First-principles data

1. otherwise H-covered Si(001)-2×1 with unrebonded SB steps, reaction Ge2H6(g) → Ge2H5* + H* (dissociative adsorption) at two neighbouring atoms of a step's edge (bare Si and bare Si), 4.73 nm² cell: transition-state theory on r²SCAN+rVV10 (remark: this method missed its lab check on barriers; a barrierless path may exist; a spin crossing wasn't calculated) log10 of the rate coefficient in s⁻¹ for crossing the barrier out of the adsorbed state at 800 °C 12.2
2. otherwise H-covered Si(001)-2×1 with rebonded SB steps, reaction CH3* + H* → CH4(g) (recombinative desorption) at the two atoms of the upper terrace's last dimer (Si-CH3 and Ge-H), 4.73 nm² cell: transition-state theory on rev-vdW-DF2//r²SCAN+rVV10 (remark: r2SCAN+rVV10 missed its lab check on barriers) common logarithm of the reaction rate constant over the barrier (s⁻¹) at T = 400 °C -3.3, common logarithm of the reaction rate constant over the barrier (s⁻¹) at T = 600 °C 0.5, common logarithm of the reaction rate constant over the barrier (s⁻¹) at T = 800 °C 3.0, common logarithm of the reaction rate constant over the barrier (s⁻¹) at T = 1000 °C 4.7
3. hydroxylated (101) surface of α-cristobalite SiO2, 4.9 OH nm⁻², all single silanols, reaction O-WF5* + H2O → O-WF4(OH)* + HF (co-reactant's ligand exchange; following O-H* + WF6 → O-WF5* + HF; the grafted W is bonded to one O of the surface), 1.63 nm² cell: transition-state theory on ωB97M-V//r²SCAN+rVV10 (remark: r2SCAN+rVV10 missed its lab check on barriers) log10 of the rate coefficient in s⁻¹ for crossing the barrier out of the adsorbed state at 300 °C 4.0, log10 of the rate coefficient in s⁻¹ for crossing the barrier out of the adsorbed state at 400 °C 4.9